CuNdS₃Sr [Pnma, #62] / DFT-r2SCAN / bulk modulus 56 GPa
CeRu3Si2 [P6/mmm] / DFT-r2SCAN / bulk modulus 183 GPa